First-principles data

bromine-modified silicon (100) (starting surface: clean, p(2×2) asymmetric dimers, amount added: 6.8 atoms/nm²), recoil ejection of SiBr from the surface, SiBr with 3 Si-Si bonds to the surface given 16.57 eV of translational energy straight out along the normal, its Si starting 2.10 Å under the highest atom, single run in a 1.18 nm² cell at 0 K
functional: r2SCAN molecular dynamics
atomic-sphere magnetic moment of the SiBr group at t = 9.59 fs: 0.00 μ_B
atomic-sphere magnetic moment of the SiBr group at t = 19.66 fs: 0.00 μ_B
atomic-sphere magnetic moment of the SiBr group at t = 30.09 fs: 0.00 μ_B
atomic-sphere magnetic moment of the SiBr group at t = 42.84 fs: 0.22 μ_B
atomic-sphere magnetic moment of the SiBr group at t = 54.34 fs: 0.14 μ_B
atomic-sphere magnetic moment of the SiBr group at t = 66.46 fs: 0.12 μ_B